With vdW-DF2, we obtain for a neutral Al vacancy (site 2 of 3) in Zn2GaAl3O8 in Cm (28-atom cell) (remark: doubtful: the moment doesn't fit the electron count, so bands are partly filled on this k-mesh) a net magnetic moment of the simulation cell (spin only) of 2.771 μB and a maximum local spin moment of 0.465 μB.
With LDA, we obtain for WGeSi in I4mm an enthalpy of formation of -0.20 eV/atom.
Calculations on orthorhombic hafnium zirconium arsenide (HfZrAs4) in Pmn21, #31 with vdW-DF-C09 yield a D(E) averaged from about 0.4 eV below to about 0.4 eV above E_F of 0.164 states/eV per atom.
Calculations on Ga substituting for Sn in a sheet of SnAsSe3 (1 in 6) with HSE06 yield a net magnetic moment of the simulation cell (spin only) of 1 μB and a maximum local spin moment of 0.216 μB.
With r2SCAN, we obtain for In2AlGa5As8 in Cm an average nearest-neighbor distance around Ga (CN = 4) of 2.479 angstrom and an average nearest-neighbor distance around Al (CN = 4) of 2.467 angstrom.
With PBE+D3(BJ), we obtain for a Bi atom occupying a Se lattice site (BiSe) (site 1 of 2) in monoclinic Pt2SSe2Te in Pm, #6 (Bi doping level: 25%) a lattice constant a of 4.902 angstrom, a cell parameter along the b axis of 3.846 angstrom, a c-axis length of 6.624 angstrom, an average distance from the impurity site to the 3 nearest atoms of 2.745 angstrom and a relative change in volume per atom of 3.299 %.
With PBE, we obtain for orthorhombic strontium hafnium oxide (SrHfO3) in Imma, #74 a lattice constant a of 5.846 angstrom, a cell parameter along the b axis of 8.209 angstrom, a c-axis length of 5.853 angstrom, a density ρ of 7.428 g/cm3, an average nearest-neighbor distance of 2.184 angstrom and an average nearest-neighbor distance around Hf (CN = 6) of 2.099 angstrom. Experiment gives SrHfO3 (perovskite) a density of 7.74 g/cm³ (from unit-cell volume).
With LDA, we obtain for a neutral W-site vacancy (VW) (site 1 of 2) in rhombohedral tungsten carbide (WC) in R3m, #160 (28-site supercell, μ_C at the C-rich limit) (remark: doubtful: it includes the strain energy of another functional's geometry) a defect formation energy of 4.49 eV.